First-principles data

Crystal & Symmetry & Functional & Remark & Enthalpy of formation [eV per atom] & measured \\
\hline
HgSc2SeTe3 & P1 & DFT (LDA) & doubtful: it includes the strain energy of another functional's geometry & -0.7 & - \\
Al$_4$ZrHf & F$\bar{4}$3m, no. 216 & PET-MAD-S 1.6 (machine-learned potential) & - & -0.6 & - \\
PbSr$_2$S$_4$ & P2$_1$/m, no. 11 & r²SCAN+rVV10 & - & -1.5 & - \\
AlCuCl$_4$ & I$\bar{4}$, no. 82 & vdW-DF-cx & - & -1.3 & - \\
CuPt$_2$Zr & I4/mmm, no. 139 & TM & - & -0.8 & - \\
NaCd2GaS4 & I-42m & DFT-r2SCAN & - & -1.0 & - \\
Hf$_2$N$_2$O & I4/mmm, no. 139 & DFT-PBEsol & - & -2.3 & - \\
GaIr$_2$Zr & I4/mmm, no. 139 & LAK & doubtful: it includes the strain energy of another functional's geometry & -0.9 & - \\
TiGeO4 & C2/m & SevenNet-0 (machine-learned potential) & - & -2.3 & - \\
Au$_3$PO$_4$ & P$\bar{3}$m1, no. 164 & DFT-PBEsol & doubtful: it includes the strain energy of another functional's geometry & -0.7 & - \\
IrHf & P4/mmm, no. 123 & SevenNet-l3i5 (machine-learned potential) & - & -0.9 & IrHf (phase not stated): formation enthalpy = -196.1 kJ/mol (crystal structure not reported) \\
TaNb3AsN3 & No. 25 & LAK & doubtful: it includes the strain energy of another functional's geometry & -0.8 & - \\
KTl2TaO4 & Cm & DFT-HSE06 & - & -1.9 & - \\
ScLiK$_2$I$_6$ & I4/m, no. 87 & DFT-r2SCAN & - & -1.7 & - \\
InAuSb2 & P3m1 & DFT-PBEsol & - & 0.1 & - \\
RuPdAs & P4/nmm & SOGGA11 & - & -0.3 & - \\
CsRbCa2AsSb & P4mm & PET-OMAD-S (machine-learned potential) & - & -0.8 & - \\
Ti4InGeN2 & P-6m2 & SOGGA11 & - & -1.2 & - \\
Zn4SSeTe2 & Amm2 & DFT-PBEsol & - & -0.5 & - \\
VNb$_7$ & I4/mmm, no. 139 & PET-MAD-S 1.6 (machine-learned potential) & - & 0.0 & - \\
RhRbSe$_2$ & R$\bar{3}$m, no. 166 & DFT-r2SCAN & - & -0.8 & - \\
MgTaNi2 & P4/mmm & DFT-r2SCAN & - & -0.2 & - \\
LuLaSe$_3$ & Pnma, no. 62 & PET-OMat-S+D3(BJ) (machine-learned potential) & - & -2.0 & - \\
Al$_3$Co$_4$Ti & I4/mmm, no. 139 & optB88-vdW & doubtful: it includes the strain energy of another functional's geometry & -0.6 & - \\
BiIn$_2$SbS$_4$ & P2/m, no. 10 & DFT-r2SCAN & - & -0.4 & - \\
BiZnSrNa & F$\bar{4}$3m, no. 216 & DFT (LDA) & - & -0.4 & - \\
AlAgBa & P4/nmm, no. 129 & PBEsol+D3(BJ) & doubtful: it includes the strain energy of another functional's geometry & -0.1 & - \\
NiB$_2$ & Pmmn, no. 59 & DFT-r2SCAN & - & 0.0 & - \\
LuRuIn5 & P4/mmm & DFT-r2SCAN & - & -0.3 & - \\
Zn$_3$Cd$_2$S$_4$Se & R3m, no. 160 & PET-OMAD-S (machine-learned potential) & - & -0.7 & - \\
Ni$_3$Nb$_2$ & Immm, no. 71 & DFT-PBEsol & - & -0.2 & - \\
AlTi$_4$Ge & I422, no. 97 & r²SCAN+SOC & - & -0.4 & - \\